Calculated properties

formula & system & method & shortest interfacial Zr-Pd bond, adsorbate Zr to substrate Pd [Å] \\
\hline
ZrCl$_4$(ads) on clean Pd(111) & coverage 0.95 per nm², intact & vdW-DF2 & 2.95 \\